First-principles data

crystal	symmetry	case	theory	remark	result
clean (1̄11)-oriented monoclinic HfO₂ surface	-	surface Hf atom (bonded to 6 O, and to As of the adsorbate; 1.1 Å below the adsorbate-free surface's top heavy atom) beside intact adsorbed AsH3, adsorption density 0.76 nm⁻²	PBEsol ΔSCF on r²SCAN+rVV10 geometries	its lab check passed, but had no case like this; less sure for a transition metal in a compound	Hf 4f7/2 binding energy shift relative to the substrate peak 0.18 eV
O vacancy near the interface of SiO₂ on Si₀.₇₅Ge₀.₂₅(001) strained to Si	-	5.7 Å into the amorphous SiO2 from interface 1, total charge 0, reaction: Si-Si + HCl → Si-Cl + H-Si	HSE06	one path at one site in one model; an end point may not be fully relaxed; may include a change elsewhere in the stack; the reactants have a lower arrangement; not checked against measurements	initial-state energy, EIS, with the lone neutral site and HCl in the gas phase as the energy zero 0.31 eV
Si₂H₆* → SiH₃SiH₂* + H* on I-precovered, Si-terminated Mo₃Si(110) (5.9 I/nm²)	-	in-plane cell area 1.35 nm²	optB88-vdW//rev-vdW-DF2	the same calculation in rev-vdW-DF2 missed its lab check on clean surfaces' barriers; it may split as it lands; getting through the layer probably has a higher barrier	ETS − EIS, with the adsorbed reactant as initial state 0.68 eV
surface step Mo(PF₃)₆* → Mo(PF₃)₅* + PF₃* on molybdenum/silicon-terminated tetragonal MoSi₂(110)	-	-	harmonic transition-state theory on r²SCAN+rVV10//rev-vdW-DF2	the same calculation in rev-vdW-DF2 missed its lab check on barriers; only an estimate, as no saddle converged	base-10 logarithm of the forward reaction rate constant in s⁻¹ at 200 °C -1.4; base-10 logarithm of the forward reaction rate constant in s⁻¹ at 300 °C 1.1; base-10 logarithm of the forward reaction rate constant in s⁻¹ at 400 °C 2.9; log10 of the reverse reaction rate per site in s⁻¹ at unit coverages and 300 °C -11.6; base-10 logarithm of the reactive sticking coefficient at 300 °C -10.2
wurtzite AlN	P63mc	Mg on Al's site next to a vacancy of Al, charge 0, spin 1, about Cs symmetry, nucleus: Al with 4 N at 1.85 to 1.90 Å, 4.65 Å from the atom with the most spin, mean of 2 alike	HSE06	the ground state is unsure; may be spin-contaminated; the isotropic part lacks core polarization	²⁷Al isotropic hyperfine coupling constant 14.8 MHz; ²⁷Al dipolar hyperfine coupling b (A∥ = a_iso + 2b) -0.78 MHz
6-atom Pt nanocluster on a bare rutile TiO₂(110) support	-	lowest-energy structure found, unreacted with the surface	rev-vdW-DF2	the same calculation in r2SCAN+rVV10 missed its lab check; depends on the slab's thickness	per-atom dissociation energy of the supported cluster into isolated adatoms 1.71 eV; energy to remove one atom from the cluster as an isolated adatom 2.17 eV; ΔE per atom relative to bulk metal 1.67 eV; fragmentation energy, N → 4 + 2 atoms, both fragments adsorbed 3.03 eV; fragmentation energy, N → 3 + 3 atoms, both fragments adsorbed 2.55 eV
copper dialuminide	I4/mcm	random substitution of aluminum by niobium, c = 6.2/100 per lattice site, or 9% relative to Al sites only	r²SCAN on PBEsol geometries	-	approximate Cu share of the projected DOS at the Fermi level 39 %; approximate Al share of the projected DOS at the Fermi level 26 %; approximate Nb share of the projected DOS at the Fermi level 35 %
zinc-blende gallium(III) phosphide	-	Cr_Ga, defect charge -1, spin moment 4 μB, concentration 1·10²⁰ cm⁻³, neglecting scattering by free electrons and holes	r²SCAN + T-matrix and Boltzmann transport	this method missed its lab check on dopants that give free carriers; the defect's scattering is probably a little low; leaves out scattering by the defect's spin or reorientation; rough, as its electronic state depends on the k-points	lattice thermal conductivity at 300 K with a boundary scattering length of 20 nm 6.02 W/(m K); lattice thermal conductivity at 300 K with a boundary scattering length of 100 nm 11.4 W/(m K); lattice thermal conductivity at 300 K with a boundary scattering length of 1000 nm 16.2 W/(m K)
the reaction HCOOH* → HCOO* + H* on Rh(111) precovered with 1.9 (EtCp) per nm²	-	1.57 nm² cell	rev-vdW-DF2	-	oxygen-hydrogen distance in the activated complex (bond being broken) 1.36 Å; magnitude of the imaginary frequency at the transition state in the rigid-slab approximation 925 cm-1; net Bader charge of the adsorbate at the transition state -0.37 e; ZPE correction to the forward barrier -0.17 eV
P21/c Hf₀.₇₅Zr₀.₂₅O₂ with 6.25% of the cations replaced by Ga, charge-balanced by O vacancies at 1.56% site concentration	-	zero stress, one Hf₂₃Zr₇Ga₂O₆₃ special quasirandom structure (SQS)	r2SCAN	not checked against measurements	total energy difference with respect to the polar Pca2_1 polymorph -55.5 meV per formula unit
bare (100) face of MgO	-	N atom (bonded to 2 C and Si, and to Mg of the surface; one of 2 alike) of intact adsorbed SiH2(NEt2)2, adsorption density 0.57 nm⁻²	PBEsol ΔSCF on r²SCAN+rVV10 geometries	its lab check passed, but had no case like this	N 1s BE (vs. E_vac of the adsorbate-free surface, one-point calibration to experiment) 402.85 eV
O vacancy with added NH near the interface of SiO2 on the polar faces of 4H-SiC (model 3)	-	0.8 Å into the amorphous SiO₂ from interface 1, the Si face (0001) of 4H-SiC against SiO₂	HISS	one site in one model; one charge is only metastable; the passivant doesn't stay bonded at the defect; the same calculation in HSE06 missed its lab check	0/-2 CTL referenced to the 4H-SiC VBM 3.91 eV
surface reaction HCOOH(ad) → CHOH(ad) + O(ad) on ethylbenzene-modified Mo(321) (1.2 molecules nm⁻²)	-	1.67 nm² cell, PhEt: ethylbenzene	RPBE//rev-vdW-DF2	the clean surface's cell may differ in width	ΔETS relative to the clean surface (gas-phase reference for both) -0.36 eV
reconstructed hydroxylated tetragonal SrTiO₃(001) with SrO termination, μ2-OH bridging two Sr plus lattice OH, after substitution of 5.0 OH/nm² by Cl	-	surface area of 1.21 nm² per cell	r²SCAN+rVV10	a rebuilt layer, which a real surface needn't reach	⟨q_Bader⟩, added Cl, CN_Sr = 2 -0.82 e; ⟨d(Cl–Sr)⟩ for added Cl bonded to 2 Sr 2.861 Å
α-quartz SiO2(0001) with 9.7 geminal silanols per nm²	-	etch step (*O)SiF3 + HF(g) + iPrOH(g) → *OH + CH3(CH(CH3)(OH))(g) + SiF4(g) (HF breaking the last Si-O back bond, with iPrOH as the proton's relay; once the site has reacted with 1 HF), 1.44 nm² cell	transition-state theory on ωB97M-V//r²SCAN+rVV10 with a CCSD(T) cluster correction	r2SCAN+rVV10 missed its lab check on barriers	log10 k (k in s⁻¹) at 25 °C, starting from the adsorbed state -10.1; log10 k (k in s⁻¹) at 250 °C, starting from the adsorbed state -1.2; log10 k (k in s⁻¹) at 600 °C, starting from the adsorbed state 3.6
amorphous In-Ga-O with In:Ga = 1:2	-	O atom (bonded to 2 In and 1 Ga; 2.76 Å from the defect) at interstitial H (charge -1; as H on metal; nearest metals In at 1.8 Å, Ga at 1.9 Å, Ga at 2.6 Å, In at 2.7 Å and Ga at 3.2 Å)	HSE06 on r²SCAN geometries	such values missed their lab check; a learned potential made the glass; usually not the lowest form at this charge	¹⁷O quadrupolar coupling constant C_Q 6.91 MHz
amorphous 2:3:1 indium-gallium-zinc oxide	-	O atom (bonded to 2 Ga and 1 Zn; 2.92 Å from the defect) at interstitial H (charge -1; as H on metal; nearest metals Zn at 1.6 Å, Zn at 1.8 Å, In at 2.6 Å, Ga at 3.1 Å and Ga at 3.4 Å)	r2SCAN	not checked against measurements; a learned potential made the glass; usually not the lowest form at this charge; includes a lasting rearrangement of the glass; without the cell's charged background, about 0.2 eV higher per unit of positive charge; with the core hole its sign may differ	O 1s binding energy shift without final-state effects, relative to the O average in the defect-free film 0.04 eV; change in the atom's initial-state O 1s binding energy on introducing the defect 0.17 eV
SiFI₃* → SiFI₂* + I* on the Si/Ti-terminated C54-TiSi₂(131) surface (lattice parameters a < b < c)	-	-	r²SCAN+rVV10//rev-vdW-DF2	the same calculation in rev-vdW-DF2 missed its lab check; an adsorbate has partly split; close to its periodic image, so may depend on the cell's size; it probably has a faster way to split; no saddle, as the path falls straight to the products; the top lies below the separated reactants or products	ΔE_max of the proposed path vs. adsorbed reactant -0.01 eV
NH2NH adsorbed on Ir(111) precovered with 1.2 (EtCp) per nm²	-	1.61 nm² cell	RPBE//rev-vdW-DF2	the same calculation in rev-vdW-DF2 missed its lab check on clean surfaces; the clean surface's cell may differ in width	change in adsorption energy relative to the clean surface (positive = weaker binding) 0.37 eV
hexagonal germania	-	Hf_Ge–P_Ge complex, charge +1, C1 symmetry, local vibrational mode: the 2nd highest of 9, mainly a stretch of O-P	RPBE at r²SCAN's lattice	its lab check passed, but had no case like this	harmonic vibrational frequency 1038 cm-1
beta-gallium(III) oxide	C2/m	Si_Ga–Oᵢ complex, charge -1, at a 4-fold site of Ga, C1 symmetry, atom: the defect's O, with 1 Si, 2 Ga and 3 O as neighbours	r2SCAN	the structure may be metastable in r2SCAN	single-atom spring constant k_max along the stiffest direction with all other atoms clamped 31.4 eV/Å²; on-site force constant along the intermediate principal axis (all other atoms fixed) 20.0 eV/Å²; on-site force constant along the softest direction (all other atoms fixed) 15.4 eV/Å²
substrate-free ZrO₂ film with a thickness of 6 cation layers, cut parallel to the (100) plane of the polar Pca21 crystal	-	P ∥ c, bare 1×2 slab cell, 1 La-for-Zr and 1 F-for-O substitutions per 51 Å², dopants in the cation layer just below the surface	r²SCAN on r²SCAN+rVV10 geometries	not checked against measurements	energy of solution of La from hexagonal La₂O₃ and HF, releasing monoclinic ZrO₂ and H₂O -0.723 eV per La; dopant-induced shift in the vacuum-level step ΔE_vac (dopant side minus far side) 0.55 eV
reaction between surface-bound TiI₄ and Si that leaves TiI₃ and SiI adsorbed on a Ti₅Si₃(0001) surface terminated by both silicon and titanium	-	-	harmonic transition-state theory on rev-vdW-DF2	this method missed its lab check on barriers; the program warned about an electronic state; only an estimate, as no saddle converged	log10 of the forward rate constant in site⁻¹ s⁻¹ at 200 °C and unit coverages 6.3; log10 of the forward rate constant in site⁻¹ s⁻¹ at 300 °C and unit coverages 7.3; log10 of the forward rate constant in site⁻¹ s⁻¹ at 400 °C and unit coverages 8.1; log10 of the reverse reaction rate per site in s⁻¹ at unit coverages and 300 °C -0.3
ZrB2	P6/mmm	Ir migration by the vacancy mechanism, on Zr's site, paired with a vacancy of Zr, rich limits set by the pure elements or spontaneous vacancies, ignoring other compounds	RPBE on r²SCAN geometries	the same calculation in r2SCAN missed its lab check; may not be converged with the cell's size; diffusion in real samples may be far faster	activation energy for diffusion including vacancy formation in the zirconium-rich limit 9.00 eV; activation energy for diffusion including vacancy formation in the boron-rich limit 6.01 eV
CH₃CHO on Ni(111)	-	-	r²SCAN+rVV10//rev-vdW-DF2	the same calculation in rev-vdW-DF2 missed its lab check	adsorption energy (negative values indicate binding) -1.16 eV; E_form (ref. CH₄(g), H₂O(g), H₂(g)) 1.71 eV
the aqueous cleavage of the Si-N bond of SiH(OH)2-NHSiH3 (a cluster model of silicon nitride) by HF with HCl	-	3 further explicit waters, etchant at 1 mol/L, its parts already together, associative path	ωB97M-V/C-PCM//B3LYP-D4	this method missed its lab check; the change with temperature is unreliable; ωB97M-V's Si-N barriers are far below those from measured etch rates	log₁₀(k_TST/s⁻¹) per bond (80 °C, [preassociated etchant] = 1 M) 8.7
amorphous 10:1:1 indium-gallium-zinc oxide	-	Ga atom (neighbours O at 1.92, 1.95, 1.99 and 2.00 Å; H at 1.63 Å; nearest metal In at 3.23 Å; 1.63 Å from the defect) at interstitial H (charge -1; as H on metal; nearest metals Ga at 1.6 Å, In at 2.9 Å, In at 3.1 Å, Zn at 3.2 Å and In at 3.3 Å)	HSE06 on r²SCAN geometries	such values missed their lab check; a learned potential made the glass; the structure isn't a minimum in HSE06; usually not the lowest form at this charge	nuclear quadrupole coupling constant C_Q of ⁷¹Ga -21.4 MHz; electric field gradient asymmetry parameter 0.46
one oxygen atom introduced into the amorphous Ti₄₂C₁₇N₄₁ structure	-	in one cell, at the highest saddle of the easiest endless path, with nearby atoms Ti 1.80, N 2.20, Ti 2.22 Å away	r2SCAN	a learned potential made the glass; no mode is imaginary here, as the unstable one also moves the host	lowest of the three normal-mode frequencies of oxygen in a rigid host 81 cm-1; rigid-host ν_vib(O) for the middle of the three modes 385 cm-1; O vib. freq. (highest of 3, fixed host) 635 cm-1
hydroxylated (0001) surface of α-Al₂O₃ with OH coverages of 5.1 nm⁻² (terminal) and 5.1 nm⁻² (bridging)	-	surface O atom (bonded to 2 H and Al; donating an H bond to O; 0.3 Å below the adsorbate-free surface's top heavy atom) beside reacted SiMe3Cl (split into C3H9Si (on O) and Cl (on Al)), adsorption density 0.73 nm⁻²	PBEsol ΔSCF on r²SCAN+rVV10 geometries	its lab check passed, but had no case like this; other products may be lower	O 1s BE (vs. E_vac of the adsorbate-free surface, one-point calibration to experiment) 539.27 eV; O 1s binding energy shift relative to the substrate peak 2.76 eV
reaction Co(iPr-amd)2* → Co(CH3CH(CH3)NC(CH3)NC(CH3)CH3)(iPr-amd)* + H* on Co/Si-terminated CoSi(100) precovered with 5.1 Cl per nm²	-	1.56 nm² cell, iPr-amd: N,N'-diisopropylacetamidinate	harmonic transition-state theory on rev-vdW-DF2	this method missed its lab check on clean surfaces' barriers; includes a transfer of charge that depends on the cell, and is probably overstated; may be too fast, as any rise to the separated fragments isn't counted	base-10 logarithm of the forward reaction rate constant in s⁻¹ at 200 °C 1.5; base-10 logarithm of the forward reaction rate constant in s⁻¹ at 300 °C 3.2; base-10 logarithm of the forward reaction rate constant in s⁻¹ at 400 °C 4.5
CO on NiSi₂(111) with Si termination and an Ni precoverage of 15.6 per nm²	-	in-plane cell area 1.15 nm²	r²SCAN+rVV10//rev-vdW-DF2	the same calculation in rev-vdW-DF2 missed its lab check on clean surfaces	adsorption energy (negative values indicate binding) -1.84 eV; change in adsorption energy relative to the clean surface (positive = weaker binding) -1.53 eV
bare gold (111) substrate	-	band of the antisymmetric C-H stretch of CH3 bonded to N (4 modes per cell) at the reacting site after the step SiMe3(NMe2) → SiMe3* + NMe2*, in-plane cell area of 1.2 nm²	PBEsol	the real surface's full reconstruction is left out; the product may have lower forms	average length of the stretching bonds 1.110 Å